We ran r2SCAN+U+rVV10 on Rb₂KWCl₈ (P1̄) and found that its effective density of valence states at 300 K is 3.6e+20 per cm³, its distance to the next valence band of its spin is 0.02 eV and its distance to the valence top of the other spin is 0.01 eV.